Simulation summary

Calculations on TiRuIrAl in F-43m with GGA-PBEsol (remark: without LO-TO splitting) yield a highest phonon wavenumber at q = 0 (without LO–TO splitting) of 331 cm^-1.
Calculations on Be2SnZn2Te5 in No. 44 with MACE-MPA-0 (machine-learned potential) yield an E_f of -0.32 eV/atom.
Calculations on W4Nb3Mo in Cm with rev-vdW-DF2 yield an average DOS within approximately ±0.2 eV of the Fermi level of 0.478 states/eV per atom.
Calculations on SiSH2 in No. 8 with rVV10 (remark: doubtful) yield a c of 7.560 angstrom.
With r2SCAN+SOC, we obtain for Sc3VO4Cl4 in No. 42 a magnetic moment of 0.17 μB/atom.
With r²SCAN, we obtain for Sc6Bi2SbS3 in C2/m (+1.6% uniaxial strain along [010], other dimensions held) a frequency of the lowest Γ-point optical mode (negative values denote imaginary frequencies) of 74.54 cm^-1.
With PET-OMat-S (machine-learned potential), we obtain for MgSc3Ru2 in No. 123 a cell volume per atom of 19.2 Å^3/atom.
Calculations on Mo2RuIr5Al4 in No. 139 with GGA-PBEsol (remark: without LO-TO splitting) yield a highest phonon wavenumber at q = 0 (without LO–TO splitting) of 383 cm^-1.
With r²SCAN, we obtain for SrPd in No. 63 an average DOS within approximately ±0.2 eV of the Fermi level of 0.247 states/eV per atom, a Fermi-surface average of v_F of 3.214 10⁵ m/s, an intraband plasma frequency ω_p (isotropic average) of 1.891 eV and a ρ × λ (directional average) of 64.45 10⁻¹⁶ Ω m².
With r2SCAN+SOC, we obtain for FePb in No. 191 a magnetic moment of 1.35 μB/atom.
Calculations on Ta3Ti3N4 in P4mm with PET-OMat-S (machine-learned potential) yield a cell volume per atom of 12.0 Å^3/atom.
With GGA-PBEsol, we obtain for ReAlGe in No. 129 an E_f of -0.24 eV/atom.
With PET-OMat-S (machine-learned potential), we obtain for MnPd2In in Fm-3m an E_f of -0.40 eV/atom.
With OFR2, we obtain for TiIr4Al5 in No. 123 an average DOS within approximately ±0.2 eV of the Fermi level of 0.295 states/eV per atom.
With r²SCAN, we obtain for Hg3S2Se in No. 44 (in the Cd3S2Se lattice) an average nearest-neighbor distance of 2.562 angstrom and a mean distance between the mercury site and the 4 closest atoms of 2.583 angstrom.
Calculations on Pt4Ta3Nb in No. 139 (in the Pt4NbV3 lattice) with r2SCAN+D3(BJ) yield an average DOS within approximately ±0.2 eV of the Fermi level of 0.450 states/eV per atom.
With r²SCAN, we obtain for Cd3ZnSe4 in Cm an E_f of -0.77 eV/atom.
With DFT-LDA, we obtain for Cs2CaICl3 in No. 71 (remark: doubtful) a m_h* (harmonic average over directions) of 1.549 m₀.
Calculations on YScInN3 in No. 156 (-0.75% (10-10) biaxial strain) with DFT-LDA yield a calculated min. direct gap of 1.876 eV.
Calculations on Ni2Si in No. 225 with r2SCAN+rVV10 yield an average DOS within approximately ±0.2 eV of the Fermi level of 0.660 states/eV per atom and a Fermi-surface average of v_F of 4.382 10⁵ m/s.
With r²SCAN, we obtain for BaCu4P2 in R-3m a frequency of the lowest Γ-point optical mode (negative values denote imaginary frequencies) of 65.54 cm^-1.
Calculations on Zr3Te4 in R-3m with rVV10 yield a crystal density of 6.443 g/cm3, an average nearest-neighbor distance of 2.943 angstrom, a unit-cell parameter a of 4.084 angstrom, a c of 41.97 angstrom and a mean distance between the zirconium site and the 6 closest atoms of 2.955 angstrom.
Calculations on K2AuF in No. 166 with vdW-DF2 yield a B_0 of 21 GPa.
Calculations on ZrHfZn in No. 107 with GGA-PBEsol yield an elastic stiffness c13 of 98.62 GPa, an elastic stiffness c33 of 134.0 GPa, an elastic stiffness c44 of 85.34 GPa, a Poisson's ratio (Voigt–Reuss–Hill average) of 0.312, a v_L (polycrystal) of 4.296 km/s and a transverse sound velocity v_t of the polycrystalline aggregate of 2.243 km/s.